A random distribution of cobalt vacancies in CoSi<sub>2</sub> [Fm-3m] (12.1 per 100 lattice sites, or 36% of the Co sites) was studied in PBEsol, where its D<sub>calc</sub> equals 4.37 g/cm3 and its volumetric strain with respect to the ideal crystal with an equal number of sites (error bar of at least 0.5 percentage points) equals -5.0 %.